Simulation summary

[r²SCAN] 4H-SiC, (B_Si + Sc_Si) complex, 4H polytype, charge 0, C1 symmetry, atom: the defect's B, with 4 C as neighbours: largest eigenvalue of the on-site force-constant matrix (all other atoms held fixed) = 25.0 eV/Å², on-site force constant along the intermediate principal axis (all other atoms fixed) = 20.3 eV/Å², smallest eigenvalue of the on-site force-constant matrix with all other atoms held fixed = 11.3 eV/Å²